Calculated properties

Within r2SCAN+rVV10, the neutral point defect Co_Mn in a sheet of Mn₂CoO₆ (27-atom host supercell) (remark: not the ground state) is found to have a net magnetic moment of the simulation cell (spin only) of 19 μ_B and a maximum local spin moment of 2.683 μ_B.

Within r2SCAN meta-GGA, the neutral point defect V_O in TlCrC₂O₆ (space group R3̄, rhombohedral) (30-atom host supercell) is found to have a net magnetic moment of the simulation cell (spin only) of 9 μ_B and a maximum local spin moment of 2.639 μ_B.

Within r2SCAN meta-GGA, the neutral point defect V_Gd (6-fold site) in GdCo₃Ga₂ (space group P6/mmm, hexagonal) (36-atom host supercell) (remark: doubtful) is found to have a net magnetic moment of the simulation cell (spin only) of 58.78 μ_B.

Within DFT (PBEsol), the point defect Ru_Al in rhombohedral LaAlO₃ (7.14% Ru doping) is found to have a net magnetic moment of the simulation cell (spin only) of 1 μ_B and a maximum local spin moment of 0.601 μ_B.

The neutral point defect V_Ni in Ta₂Pd₉Ni (space group P4/mmm, tetragonal) (48-atom host supercell) was studied in DFT (PBEsol) (remark: doubtful), where its net magnetic moment of the simulation cell (spin only) equals 2.163 μ_B.

The neutral point defect V_Mg in Mg₂CrCo₃S₈ (space group R3̄m, rhombohedral) (28-atom host supercell) was studied in MS-B86bl (remark: not the ground state), where its net magnetic moment of the simulation cell (spin only) equals 4.011 μ_B and its maximum local spin moment equals 2.891 μ_B.

The point defect Pb_Sc in CsScS₂ (space group R3̄m, rhombohedral) (substitution level 1/7) was studied in r2SCAN+rVV10, where its net magnetic moment of the simulation cell (spin only) equals 0.997 μ_B and its maximum local spin moment equals 0.155 μ_B.

Within r2SCAN meta-GGA, the point defect As_O (next to 1 Si) in sillimanite (Al₂SiO₅) (space group Pnma, orthorhombic) (substitution level 1/20) is found to have a net magnetic moment of the simulation cell (spin only) of 1 μ_B and a maximum local spin moment of 0.345 μ_B.

A neutral Rb vacancy in Rb2MgCdF6 (space group P4/mmm) (40-atom cell) was studied in vdW-DF-C09 (remark: doubtful), where its net magnetic moment of the simulation cell (spin only) equals 0.390 μ_B and its maximum local spin moment equals 0.058 μ_B.

In substituting for Cd in CsKCd2Sb2 (space group P-3m1) (1 in 8) was studied in r2SCAN meta-GGA (remark: doubtful: the moment doesn't fit the electron count, so bands are partly filled on this k-mesh), where its net magnetic moment of the simulation cell (spin only) equals 0.556 μ_B and its maximum local spin moment equals 0.110 μ_B.

The point defect Ga_Sn in Sn₆SiO₈ (space group I4̄m2, tetragonal) (substitution level 1/12) was studied in AM05, where its net magnetic moment of the simulation cell (spin only) equals 0.996 μ_B and its maximum local spin moment equals 0.312 μ_B.

Within r2SCAN meta-GGA, Bi substituting for Te in KNaCu2Te2 (space group P-3m1) (1 in 8) (remark: doubtful: the moment doesn't fit the electron count, so bands are partly filled on this k-mesh) is found to have a net magnetic moment of the simulation cell (spin only) of 0.531 μ_B and a maximum local spin moment of 0.051 μ_B.